Computed values

Q: What does DFT (LDA) give for a (010) slab of InGaN2 (~12 Å thick, indexed on the ordered crystal's axes, outermost In replaced by Sc)?
A: The calculated band gap is 1.0 eV.

Q: What does DFT-PBEsol give for an Au_Cd center in CdHgSe2 (P3m1) (1 in every 9 substituted)?
A: The calculated gap between filled and empty levels is 0.000 eV.

Q: What does DFT-r2SCAN give for a neutral Va_Ti center (next to 6 N) in Ti2VCN2 (P3m1) (24-atom supercell)?
A: The density of states within about 0.4 eV of the Fermi level is 0.323 states/eV per atom.

Task: estimate the DFT-PBE result for the (11-20) surface of Ge3Si (P3m1) (H-terminated 5.9 Å slab) (remark: doubtful: it includes the strain energy of another functional's geometry).
Answer: surface energy relative to the bulk and H2 molecules 0.292 J/m²

Task: estimate the RPBE result for the (100) surface of monoclinic gallium oxide (12.1-Å-thick slab).
Answer: calculated smallest direct gap 2.058 eV
Experiment gives bulk Ga2O3 (β, C2/m) a smallest direct gap of 4.9 eV (ARPES).

Q: What does DFT-PBEsol give for a Ba_Rb center in CsRbSb2O6 (Fm-3m) (1 in every 4 substituted)?
A: The substitution energy is -4.9 eV.

Q: What does DFT-PBEsol give for the (10-10) surface of Ti3Nb3Bi2 (R32) (10.8-Å-thick slab)?
A: The work function is 3.7 eV.

Task: estimate the DFT-PBEsol result for the (010) surface of Ag2PdSn (P21/m) (4.7 Å film).
Answer: mean distance to the nearest neighbour 2.726 Å, distance between the film's outermost nuclei 2.583 Å and shortest distance between two atoms 2.650 Å

Q: What does r²SCAN+rVV10 give for a two-dimensional crystal of Sn2SSe (Amm2) (1 ML)?
A: The calculated band gap is 1.4 eV.

Task: estimate the MACE-MPA-0 (machine-learned potential) result for MgScSe2I (I-4m2).
Answer: elastic constant C44 11.80 GPa, Poisson's ratio (Hill average) 0.346, longitudinal speed of sound in a polycrystal 3.748 km/s, transverse speed of sound in a polycrystal 1.817 km/s and elastic Debye temperature 195.0 K

Q: What does HSE06@PBE give for a two-dimensional crystal of Bi2OSe2?
A: The electron affinity is 4.1 eV.

Q: What does PBE+D3 give for the (11-20) surface of akimotoite (MgSiO3) (R-3) (4.7 Å film)?
A: The ionization energy is 6.7 eV.

Q: What does SevenNet-l3i5+D3(BJ) (machine-learned potential) give for the (110) surface of magnesium oxide (MgO) (Fm-3m) (13.5-Å-thick slab)?
A: The surface energy is 2.6 J/m².
In experiments on MgO (Fm-3m), the mean surface energy is 1 J/m² (298 K, in vacuum).

Q: What does DFT-PBE give for the (10-10) surface of AgNiSn2 (P-3m1) (10.8-Å-thick slab)?
A: The mean distance to the nearest neighbour is 2.629 Å, the distance between the film's outermost nuclei is 9.381 Å and the shortest distance between two atoms is 2.563 Å.

Q: What does DFT-PBEsol give for a neutral v_C center in TiHfCN (R3m) (vs. pure elements, 28 atoms/cell)?
A: The formation energy is 1.3 eV.

Q: What does DFT-PBE give for the (110) surface of bcc niobium (11.5-Å-thick slab)?
A: The density of states within about 0.2 eV of the Fermi level is 1.316 states/eV per atom.

Q: What does DFT-PBEsol give for a Cd_Au center in hcp gold (1 in every 36 substituted) (remark: doubtful)?
A: The density of states within about 0.4 eV of the Fermi level is 0.319 states/eV per atom.

Task: estimate the DFT-PBEsol result for the (100) surface of titanium orthosilicate (TiSiO4) (Pmn2_1) (5.6-Å-thick slab) (remark: doubtful: a label or description may not fit the structure that was computed).
Answer: electron affinity 4.6 eV

Task: estimate the DFT-r2SCAN result for a neutral N_i center in Sc3AlIn2N6 (P31m) (vs. pure elements, 36 atoms/cell).
Answer: formation energy 3.4 eV

Q: What does DFT-r2SCAN give for a Pb_Mo center (next to 4 Mo and 4 Ta) in TaMo5 (Cmmm) (10% Pb doping)?
A: The density of states within about 0.4 eV of the Fermi level is 0.578 states/eV per atom.

Q: What does revPBE+D3(BJ) give for the (010) surface of alpha-PbO2-type tin dioxide (8.7-Å-thick slab)?
A: The electron affinity is 6.1 eV.
Experimentally, SnO2 (P42/mnm) has an electron affinity of 4.3 eV.

Q: What does DFT (LDA) give for the (100) surface of cesium chromium trichloride (CsCrCl3) (C2/m) (12.4-Å-thick slab) (remark: not the ground state)?
A: The electron affinity is 3.1 eV.

Q: What does DFT-r2SCAN give for the (100) surface of CsCNS (Pnma) (11.9-Å-thick slab)?
A: The mean distance to the nearest neighbour is 1.791 Å, the distance between the film's outermost nuclei is 11.67 Å and the shortest distance between two atoms is 1.184 Å.

Q: What does MS2 give for the (110) surface of beta-cesium chloride (9.7-Å-thick slab)?
A: The ionization energy is 5.7 eV.
In the lab, CsCl (Pm-3m) shows an ionisation energy of 7.71 eV (photoelectric threshold).

Q: What does GFN1-xTB (tight binding) give for Ge7C (P-43m)?
A: The density of states within about 0.4 eV of the Fermi level is 0.134 states/eV per atom, the shear modulus (Hill average) is 36.23 GPa, the Young's modulus (Hill average) is 94.99 GPa, the highest zone-centre vibration of the computed cell is 310.7 cm⁻¹, the energy of mixing from C and Ge in the Fd-3m structure is 429.0 meV/atom and the Poisson's ratio (Hill average) is 0.311.

Q: What does DFT-PBEsol give for the (010) surface of tantalum pentoxide (Ta2O5) (Cmmm) (6.5-Å-thick slab)?
A: The electron affinity is 3.7 eV.
In experiments on Ta2O5 (phase not stated), the electron affinity is 3.2 eV.

Task: estimate the PBE0@PBE result for the (100) surface of potassium trisulfide (K2S3) (Cmc2_1) (7.1-Å-thick slab).
Answer: calculated band gap 3.5 eV

Q: What does DFT-PBEsol give for the (001) surface of Cu3Al2 (C2/m) (4.3-Å-thick slab)?
A: The work function is 4.2 eV.

Task: estimate the PET-OMat-S (machine-learned potential) result for the (010) surface of In2AlP2Sb (Imm2) (4.2-Å-thick slab).
Answer: surface energy 0.4 J/m²

Q: What does DFT-PBE give for the (100) surface of lithium nickel oxide (LiNiO2) (C2/m) (7.2-Å-thick slab)?
A: The work function is 6.5 eV.

Task: estimate the MACE-MPA-0 (machine-learned potential) result for the (110) surface of Pb3S2Se (I4/mmm) (12.0-Å-thick slab).
Answer: surface energy 0.1 J/m²

Q: What does DFT-PBE give for a neutral Cd_Te center (site 1 of 2) in Be3CdS2Te2 (R3m) (32-atom supercell)?
A: The mean outward shift of the defect site's first shell of neighbours is 0.151 Å and the largest shift of a host atom is 0.178 Å.